h-BN in P63/mmc, Mo on B's site, with the pure elements as reservoirs
functional: r²SCAN+rVV10 with HSE06 band edges
remark: not converged with the cell's size; not checked against measurements
defect formation energy at mid-gap: 6.88 eV
preferred defect charge q with the electron chemical potential at mid-gap: 1 e

ZnInGaO4 (indium gallium zinc oxide) in R3m, Re incorporated on the Zn sublattice (Re_Zn), with the pure elements as reservoirs
functional: rev-vdW-DF2 with HSE06 band edges
remark: an unsure finite-size correction; not checked against measurements
defect formation energy at mid-gap: 0.13 eV
preferred defect charge q with the electron chemical potential at mid-gap: 3 e

zinc blende GeSi, Zr incorporated on the Si sublattice (Zr_Si), with the pure elements as reservoirs
functional: r²SCAN with HSE06 band edges
remark: not checked against measurements
defect formation energy at mid-gap: 1.82 eV
preferred defect charge q with the electron chemical potential at mid-gap: 0.00 e

yttrium aluminum garnet (YAG), Zn incorporated on the Al sublattice (Zn_Al), on the 24d site with 4 O neighbours at a mean 1.77 Å, with the pure elements as reservoirs
functional: hybrid DFT (HSE06)
remark: not checked against measurements
defect formation energy at mid-gap: 4.55 eV
preferred defect charge q with the electron chemical potential at mid-gap: -1 e
defect formation energy at the valence band maximum (q = +3): 5.06 eV
defect formation energy at the valence band maximum (q = +2): 5.20 eV
defect formation energy at the valence band maximum (q = -1): 7.69 eV

2H-molybdenum disulfide in P63/mmc, H at an interstitial site (H_i), with the pure elements as reservoirs
functional: r²SCAN+rVV10 with HSE06 band edges
remark: not checked against measurements
defect formation energy at mid-gap: 1.30 eV
preferred defect charge q with the electron chemical potential at mid-gap: 1 e

4H-silicon carbide, Zr incorporated on the Si sublattice (Zr_Si), on the 2a site with 4 C neighbours at a mean 1.88 Å, with the pure elements as reservoirs
functional: r²SCAN with HSE06 band edges
remark: not checked against measurements
defect formation energy at mid-gap: 1.85 eV
preferred defect charge q with the electron chemical potential at mid-gap: 0.00 e

tungstenite (tungsten disulfide) in P63/mmc, Zn at an interstitial site (Zn_i), with the pure elements as reservoirs
functional: r²SCAN+rVV10 with HSE06 band edges
remark: a lower state may be missing; not checked against measurements
defect formation energy at mid-gap: 1.95 eV
preferred defect charge q with the electron chemical potential at mid-gap: 1 e

zircon-type ZrSiO4, Li at an interstitial site (Li_i), with the pure elements as reservoirs
functional: r²SCAN with HSE06 band edges
remark: a lower state may be missing; not checked against measurements
defect formation energy at mid-gap: -1.35 eV
preferred defect charge q with the electron chemical potential at mid-gap: 1 e

sinoite (disilicon dinitride oxide), Ta at an interstitial site (Ta_i), with the pure elements as reservoirs
functional: rev-vdW-DF2 with HSE06 band edges
remark: a lower state may be missing; not checked against measurements
defect formation energy at mid-gap: 6.20 eV
preferred defect charge q with the electron chemical potential at mid-gap: 0.00 e

2H-tungsten diselenide, Fe at an interstitial site (Fe_i), with the pure elements as reservoirs
functional: hybrid DFT (HSE06)
remark: a lower state may be missing; a hybrid suits this metal reservoir poorly; not checked against measurements
defect formation energy at mid-gap: 2.05 eV
preferred defect charge q with the electron chemical potential at mid-gap: 1 e
defect formation energy at the valence band maximum (q = +2): 1.27 eV
defect formation energy at the valence band maximum (q = +1): 1.30 eV
defect formation energy at the valence band maximum (q = 0): 2.71 eV

InAl7N8 in Cm, Zn incorporated on the Al sublattice (Zn_Al), an ordered alloy, on the 4b site with 4 N neighbours at a mean 1.90 Å, with the pure elements as reservoirs
functional: r²SCAN with HSE06 band edges
remark: not checked against measurements
defect formation energy at mid-gap: 3.50 eV
preferred defect charge q with the electron chemical potential at mid-gap: -1 e

LiNbO3-type lithium tantalate, Ru at an interstitial site (Ru_i), with the pure elements as reservoirs
functional: rev-vdW-DF2 with HSE06 band edges
remark: a lower state may be missing; not checked against measurements
defect formation energy at mid-gap: 1.82 eV
preferred defect charge q with the electron chemical potential at mid-gap: 2 e

zinc blende indium arsenide, Cl at an interstitial site (Cl_i), with the pure elements as reservoirs
functional: r²SCAN+rVV10 with HSE06 band edges
remark: a lower state may be missing; not checked against measurements
defect formation energy at mid-gap: 0.35 eV
preferred defect charge q with the electron chemical potential at mid-gap: 1 e

HfZrO4 (HZO) in P21, Zn at an interstitial site (Zn_i), an ordered alloy, with the pure elements as reservoirs
functional: r²SCAN with HSE06 band edges
remark: a lower state may be missing; not checked against measurements
defect formation energy at mid-gap: 2.87 eV
preferred defect charge q with the electron chemical potential at mid-gap: 2 e

HfO2 in Pca21, Nb on Hf's site, with the pure elements as reservoirs
functional: rev-vdW-DF2 with HSE06 band edges
remark: not checked against measurements
defect formation energy at mid-gap: 2.49 eV
preferred defect charge q with the electron chemical potential at mid-gap: 1 e

A-lanthanum oxide, Ru incorporated on the La sublattice (Ru_La), with the pure elements as reservoirs
functional: r²SCAN with HSE06 band edges
remark: not checked against measurements
defect formation energy at mid-gap: 7.93 eV
preferred defect charge q with the electron chemical potential at mid-gap: 0.00 e

Ge4Se3S in P-1, B incorporated on the S sublattice (B_S), an ordered alloy, with the pure elements as reservoirs
functional: r²SCAN+rVV10 with HSE06 band edges
remark: not checked against measurements
defect formation energy at mid-gap: 3.33 eV
preferred defect charge q with the electron chemical potential at mid-gap: -2 e

CuAu-ordered GaAlAs2, B incorporated on the Al sublattice (B_Al), an ordered alloy, with the pure elements as reservoirs
functional: r²SCAN with HSE06 band edges
remark: not checked against measurements
defect formation energy at mid-gap: 2.07 eV
preferred defect charge q with the electron chemical potential at mid-gap: 0.00 e

C-type dysprosium oxide, Al at an interstitial site (Al_i), with the pure elements as reservoirs
functional: r²SCAN with HSE06 band edges
remark: a lower state may be missing; an unsure finite-size correction; the guest's 4f shell is frozen; not checked against measurements
defect formation energy at mid-gap: -0.76 eV
preferred defect charge q with the electron chemical potential at mid-gap: 3 e

β-silicon nitride, C incorporated on the Si sublattice (C_Si), with the pure elements as reservoirs
functional: rev-vdW-DF2 with HSE06 band edges
remark: not checked against measurements
defect formation energy at mid-gap: 5.19 eV
preferred defect charge q with the electron chemical potential at mid-gap: 0.00 e

ferroelectric orthorhombic zirconia, Be incorporated on the Zr sublattice (Be_Zr), with the pure elements as reservoirs
functional: r²SCAN with HSE06 band edges
remark: not checked against measurements
defect formation energy at mid-gap: 5.72 eV
preferred defect charge q with the electron chemical potential at mid-gap: -2 e

zinc blende gallium phosphide, Cl at an interstitial site (Cl_i), with the pure elements as reservoirs
functional: r²SCAN with HSE06 band edges
remark: a lower state may be missing; not checked against measurements
defect formation energy at mid-gap: 2.42 eV
preferred defect charge q with the electron chemical potential at mid-gap: 1 e

Al7BN8 in Cm, interstitial Na, an ordered alloy, with the pure elements as reservoirs
functional: rev-vdW-DF2 with HSE06 band edges
remark: a lower state may be missing; not checked against measurements
defect formation energy at mid-gap: 3.37 eV
preferred defect charge q with the electron chemical potential at mid-gap: 1 e

Cu2O (cuprous oxide) in Pn-3m, Ni at an interstitial site (Ni_i), with the pure elements as reservoirs
functional: r²SCAN with HSE06 band edges
remark: a lower state may be missing; not checked against measurements
defect formation energy at mid-gap: 2.12 eV
preferred defect charge q with the electron chemical potential at mid-gap: 0.00 e

rhombohedral barium titanate in R3m, Ar at an interstitial site (Ar_i), with the pure elements as reservoirs
functional: r²SCAN with HSE06 band edges
remark: a lower state may be missing; the guest may have taken a host atom's site; not checked against measurements
defect formation energy at mid-gap: 7.09 eV
preferred defect charge q with the electron chemical potential at mid-gap: 2 e

zinc blende ZnSe in F-43m, B incorporated on the Se sublattice (B_Se), with the pure elements as reservoirs
functional: hybrid DFT (HSE06)
remark: not checked against measurements
defect formation energy at mid-gap: 6.08 eV
preferred defect charge q with the electron chemical potential at mid-gap: -1 e
defect formation energy at the valence band maximum (q = +1): 5.46 eV
defect formation energy at the valence band maximum (q = 0): 6.17 eV
defect formation energy at the valence band maximum (q = -1): 7.29 eV
defect formation energy at the valence band maximum (q = -2): 9.20 eV

ordered inverse spinel zinc orthostannate in P4122, C incorporated on the Zn sublattice (C_Zn), on the 4a site with 6 O neighbours at a mean 2.13 Å, with the pure elements as reservoirs
functional: hybrid DFT (HSE06)
remark: a lower state may be missing; not checked against measurements
defect formation energy at mid-gap: 1.76 eV
preferred defect charge q with the electron chemical potential at mid-gap: 2 e
defect formation energy at the valence band maximum (q = +2): -1.57 eV

zinc-blende BP in F-43m, As on P's site, with the pure elements as reservoirs
functional: rev-vdW-DF2 with HSE06 band edges
remark: not checked against measurements
defect formation energy at mid-gap: 0.91 eV
preferred defect charge q with the electron chemical potential at mid-gap: 0.00 e

Si2CN4 (silicon carbodiimide nitride) in Aea2, Mg incorporated on the Si sublattice (Mg_Si), with the pure elements as reservoirs
functional: r²SCAN with HSE06 band edges
remark: not converged with the cell's size; not checked against measurements
defect formation energy at mid-gap: 1.95 eV
preferred defect charge q with the electron chemical potential at mid-gap: -2 e

In3AlAs4 in P-43m, Cl incorporated on the As sublattice (Cl_As), an ordered alloy, with the pure elements as reservoirs
functional: rev-vdW-DF2 with HSE06 band edges
remark: not checked against measurements
defect formation energy at mid-gap: -0.49 eV
preferred defect charge q with the electron chemical potential at mid-gap: 2 e

anatase titanium dioxide, Si incorporated on the O sublattice (Si_O), with the pure elements as reservoirs
functional: hybrid DFT (HSE06)
remark: an unsure finite-size correction; not checked against measurements
defect formation energy at mid-gap: -6.38 eV
preferred defect charge q with the electron chemical potential at mid-gap: 6 e
defect formation energy at the valence band maximum (q = +6): -17.42 eV

fluorite ceria, Ta incorporated on the Ce sublattice (Ta_Ce), with the pure elements as reservoirs
functional: hybrid DFT (HSE06)
remark: a hybrid suits this metal reservoir poorly; not checked against measurements
defect formation energy at mid-gap: 1.56 eV
preferred defect charge q with the electron chemical potential at mid-gap: 1 e
defect formation energy at the valence band maximum (q = +1): -0.25 eV